Computed values

[PBEsol] MgZn2SbAs in C2/m: density of states within about 0.4 eV of the Fermi level = 0.140 states/eV per atom
[HISS] V2MoMn in P4/mmm: density of states within about 0.4 eV of the Fermi level = 0.498 states/eV per atom
[BEEF-vdW] Li2MgIr3Ni3Ga3 in Imm2: density of states within about 0.4 eV of the Fermi level = 0.333 states/eV per atom, energy of mixing from MgIrNiGa and LiIrNiGa in the F-43m structure = -5.770 meV/atom
[HSE06] intermetallic Ni5AuSn6 in R-3, external pressure of 12 GPa: density of states within about 0.4 eV of the Fermi level = 0.329 states/eV per atom
[r2SCAN] ZrMo2N3 in P-6m2: density of states within about 0.4 eV of the Fermi level = 0.458 states/eV per atom
[WC] Ti3In in Fmmm (remark: doubtful: the average over energy may be far from the value at the Fermi level itself, and can even change the other way): density of states within about 0.4 eV of the Fermi level = 1.147 states/eV per atom
[HSE06] intermetallic Bi4PdRh in P2/m: density of states within about 0.4 eV of the Fermi level = 0.236 states/eV per atom, highest zone-centre vibration of the computed cell = 127.0 cm⁻¹
[PBEsol] yttrium hafnium zirconium nitride Y4HfZrN6 in C2/m, (001) biaxial strain, ε_∥ = -3.6%, ε_⊥ = 0: density of states within about 0.4 eV of the Fermi level = 0.176 states/eV per atom, energy relative to the unstrained cell = 58.13 meV/atom, mean in-plane stress, positive in tension = -21.16 GPa
[optB88-vdW] intermetallic YCoIn2 in Cmcm: density of states within about 0.4 eV of the Fermi level = 0.834 states/eV per atom
[r2SCAN] Y6Sb3TeSe2 in C2/m: density of states within about 0.4 eV of the Fermi level = 0.381 states/eV per atom, highest zone-centre vibration of the computed cell = 194.1 cm⁻¹, energy of mixing from Y2SbTe and Y2SbSe in the P4/mmm structure = -0.719 meV/atom
[BEEF-vdW] Pt5Se6Te4 in P3m1, external pressure of 1.5 GPa: density of states within about 0.4 eV of the Fermi level = 0.358 states/eV per atom
[PBEsol] intermetallic RuAl5 in I4/mcm, constrained to the CoAl5 lattice: density of states within about 0.4 eV of the Fermi level = 0.417 states/eV per atom